DFT results

Calculations on Sn_In (site 6 of 6) in In₆N₅P [No. 156] (x_Sn = 16.7%) with DFT (PBEsol) yield a density of states within about 0.4 eV of the Fermi energy of 0.160 states/eV per atom.
Calculations on Ga_Ni (next to 6 Cu and 6 Ni) in CoNi₂Cu₃ [No. 156] (x_Ga = 25%) with TPSS yield a density of states within about 0.4 eV of the Fermi energy of 0.766 states/eV per atom, a DOS spin polarization near EF of -48.64 %, a total spin magnetic moment of the cell of 4.647 Bohr magnetons and a highest spin moment of any atom of 1.667 Bohr magnetons.